compound & case & functional & remark & thermodynamic energy threshold E_thr at 0 K [eV] \\
\hline
dissociative electron ionisation of an isolated SiH2(NH2) molecule into SiH(NH2)⁺, atomic hydrogen and 2 outgoing electrons & - & PBE0-D3(BJ)//ωB97X-D3(BJ) & not checked against measurements & 10.58 \\
dipolar dissociation (DD) channel e⁻ + OsOF4 → F⁻ + [OsOF3]⁺ + e⁻ (gas phase) & - & B2GP-PLYP-D3(BJ)//ωB97X-D3(BJ) & not checked against measurements & 10.87 \\
the gas-phase dissociative electron attachment e⁻ + MoO2Cl(NEt2) → MoO2(NEt2)⁻ + Cl & - & PBE0-D3(BJ)//ωB97X-D3(BJ) & not checked against measurements & 2.95 \\
dissociative ionization of gaseous InCl2(OCH2CF3) to InCl2⁺ + OCH2CF3 + 2e⁻ by electron impact & - & r2SCAN-D4//ωB97X-D3(BJ) & not checked against measurements & 11.16 \\
gas-phase ion-pair formation e⁻ + ZrCpMe → ZrMe⁺ + Cp⁻ + e⁻ & - & B2GP-PLYP-D3(BJ)//ωB97X-D3(BJ) & not checked against measurements & 9.00 \\
the gas-phase dissociative electron attachment e⁻ + Ru(tBu-dad) → Ru + tBu-dad⁻ & tBu-dad: 1,4-di-tert-butyl-1,4-diazabutadiene & PBE0-D3(BJ)//ωB97X-D3(BJ) & not checked against measurements; a ground state's spin is unsure; an atom's spin-orbit lowering may be too small & 2.10 \\
the gas-phase dissociative electron attachment e⁻ + GaF2I → GaF2⁻ + I & - & B2GP-PLYP-D3(BJ)//ωB97X-D3(BJ) & not checked against measurements & 0.13 \\
gas-phase dissociative ionization e⁻ + W(CO)4(NCMe) → W(CO)3(NCMe)⁺ + CO + 2 e⁻ & NCMe: acetonitrile & ωB97M-V//ωB97X-D3(BJ) & not checked against measurements; far from the other functionals & 8.39 \\
gas-phase dissociative ionization e⁻ + InEt2(hmds) → InEt2⁺ + hmds + 2 e⁻ & hmds: bis(trimethylsilyl)amido & PBE0-D3(BJ)//ωB97X-D3(BJ) & not checked against measurements & 9.15 \\
the gas-phase dissociative electron attachment e⁻ + GaMe(NH2)2 → GaMe(NH2)⁻ + NH2 & - & CCSD(T)//ωB97X-D3(BJ) & not checked against measurements & 2.73 \\
the gas-phase ion-pair formation e⁻ + Mo(CO)3(PF3) → Mo(CO)3⁺ + PF3⁻ + e⁻ & - & PBE0-D3(BJ)//ωB97X-D3(BJ) & not checked against measurements & 9.78 \\
gas-phase dissociative ionization e⁻ + Mo(NtBu)Me2 → MoMe2⁺ + NtBu + 2 e⁻ & - & PBE0-D3(BJ)//ωB97X-D3(BJ) & not checked against measurements & 11.72 \\
OH⁺ + Sc(OH) + 2e⁻ fragmentation channel of gas-phase Sc(OH)2 under electron impact & - & CCSD(T)//ωB97X-D3(BJ) & not checked against measurements & 18.07 \\
gas-phase dissociative ionization e⁻ + InHMe → InH + CH3⁺ + 2 e⁻ & - & r2SCAN-D4//ωB97X-D3(BJ) & not checked against measurements & 11.26 \\
gas-phase negative ion formation via e⁻ + TaCl5 → TaCl4⁻ + Cl & - & CCSD(T)//ωB97X-D3(BJ) & not checked against measurements; a ground state's spin is unsure & 1.78 \\
gas-phase dipolar dissociation e⁻ + TaF5(NH3) → TaF5⁻ + NH3⁺ + e⁻ & - & ωB97M-V//ωB97X-D3(BJ) & not checked against measurements & 10.25 \\
the gas-phase dissociative electron attachment e⁻ + iBu → iPr + CH2⁻ & parent molecule: isobutyl radical & ωB97M-V//ωB97X-D3(BJ) & not checked against measurements & 3.44 \\
gas-phase dissociative electron attachment e⁻ + InCl(NMe2) → In(NMe2)⁻ + Cl & - & PBE0-D3(BJ)//ωB97X-D3(BJ) & not checked against measurements & 2.30 \\
gas-phase dissociative electron attachment e⁻ + TiCl4(PMe3) → TiCl3(PMe3)⁻ + Cl & - & PBE0-D3(BJ)//ωB97X-D3(BJ) & not checked against measurements & 1.72 \\
gas-phase dissociative electron attachment e⁻ + Se(vinyl)Cl → Se(vinyl)⁻ + Cl & - & ωB97M-V//ωB97X-D3(BJ) & not checked against measurements & 0.52 \\
gas-phase EI fragmentation pathway RuF5 + e⁻ → RuF4 + F⁺ + 2e⁻ & - & r2SCAN-D4//ωB97X-D3(BJ) & not checked against measurements & 20.57 \\
gas-phase negative ion formation via e⁻ + POF3 → POF2⁻ + F & - & PBE0-D3(BJ)//ωB97X-D3(BJ) & not checked against measurements & 2.73 \\
gas-phase EI fragmentation pathway GeFI2 + e⁻ → GeI2 + F⁺ + 2e⁻ & - & PBE0-D3(BJ)//ωB97X-D3(BJ) & not checked against measurements & 20.83 \\
the gas-phase dissociative electron attachment e⁻ + SiF2(OiPr) → SiF2⁻ + OiPr & - & CCSD(T)//ωB97X-D3(BJ) & not checked against measurements & 2.72 \\